Simulation summary

When an isolated neutral Br–W atom pair (lowest-energy spin-unrestricted solution found) is calculated with scalar-relativistic r2SCAN, the expectation value of S² (0.35 Å apart) is 0.76, the expectation value of S² (0.4 Å apart) is 0.77, the expectation value of S² (0.45 Å apart) is 3.75, the expectation value of S² (0.5 Å apart) is 0.78, the expectation value of S² (0.6 Å apart) is 0.76 and the expectation value of S² (0.7 Å apart) is 0.76. When an isolated neutral Cl–Ag atom pair (lowest-energy spin-unrestricted solution found) is calculated with scalar-relativistic r2SCAN, the expectation value of S² (2 Å apart) is 0.00. When an isolated neutral Ne–Br atom pair (lowest-energy spin-unrestricted solution found) is calculated with scalar-relativistic r2SCAN, the expectation value of S² (2.8 Å apart) is 0.75. When an isolated neutral H–Sr atom pair (lowest-energy spin-unrestricted solution found) is calculated with scalar-relativistic r2SCAN, the expectation value of S² (0.6 Å apart) is 0.76, the expectation value of S² (0.7 Å apart) is 0.76, the expectation value of S² (0.8 Å apart) is 0.76, the expectation value of S² (0.9 Å apart) is 0.76, the expectation value of S² (1 Å apart) is 0.75 and the expectation value of S² (1.1 Å apart) is 0.75. We ran scalar-relativistic r2SCAN on an isolated pair of neutral N and Sb atoms (lowest electronic state found, spin-unrestricted) and found that its expectation value of S² (1.6 Å apart) is 0.00 and its expectation value of S² (1.8 Å apart) is 0.00. We ran scalar-relativistic r2SCAN on an isolated pair of neutral H and Co atoms (lowest electronic state found, spin-unrestricted) and found that its expectation value of S² (1.2 Å apart) is 2.01. When an isolated neutral B–Ge atom pair (lowest-energy spin-unrestricted solution found) is calculated with scalar-relativistic r2SCAN, the expectation value of S² (0.1 Å apart) is 0.75, the expectation value of S² (0.125 Å apart) is 0.75, the expectation value of S² (0.15 Å apart) is 0.75, the expectation value of S² (0.2 Å apart) is 0.75, the expectation value of S² (0.25 Å apart) is 0.75 and the expectation value of S² (0.3 Å apart) is 0.75. We ran scalar-relativistic r2SCAN on an isolated neutral Ti–Cr atom pair (lowest-energy spin-unrestricted solution found) and found that its expectation value of S² (0.5 Å apart) is 2.01, its expectation value of S² (0.6 Å apart) is 0.00, its expectation value of S² (0.7 Å apart) is 2.00, its expectation value of S² (0.8 Å apart) is 0.00, its expectation value of S² (0.9 Å apart) is 0.00 and its expectation value of S² (1 Å apart) is 0.00. When an isolated pair of neutral F and Au atoms (lowest electronic state found, spin-unrestricted) is calculated with scalar-relativistic r2SCAN, the expectation value of S² (0.6 Å apart) is 0.00, the expectation value of S² (0.7 Å apart) is 0.00, the expectation value of S² (0.8 Å apart) is 0.00, the expectation value of S² (0.9 Å apart) is 0.00, the expectation value of S² (1 Å apart) is 0.00 and the expectation value of S² (1.1 Å apart) is 0.00. When an isolated neutral Li–Ag atom pair (lowest-energy spin-unrestricted solution found) is calculated with scalar-relativistic r2SCAN, the expectation value of S² (0.35 Å apart) is 0.00, the expectation value of S² (0.4 Å apart) is 0.00, the expectation value of S² (0.45 Å apart) is 0.00, the expectation value of S² (0.5 Å apart) is 0.00, the expectation value of S² (0.6 Å apart) is 0.00 and the expectation value of S² (0.7 Å apart) is 0.00. When an isolated neutral Ca–Pd atom pair (lowest-energy spin-unrestricted solution found) is calculated with scalar-relativistic r2SCAN, the expectation value of S² (0.25 Å apart) is 0.00, the expectation value of S² (0.3 Å apart) is 0.00, the expectation value of S² (0.35 Å apart) is 2.01, the expectation value of S² (0.4 Å apart) is 1.01, the expectation value of S² (0.45 Å apart) is 1.00 and the expectation value of S² (0.5 Å apart) is 2.01. When an isolated pair of neutral Cl and Xe atoms (lowest electronic state found, spin-unrestricted) is calculated with scalar-relativistic r2SCAN, the expectation value of S² (1.2 Å apart) is 0.75, the expectation value of S² (1.3 Å apart) is 0.75, the expectation value of S² (1.4 Å apart) is 0.75, the expectation value of S² (1.5 Å apart) is 0.75, the expectation value of S² (1.6 Å apart) is 0.75 and the expectation value of S² (1.8 Å apart) is 0.75.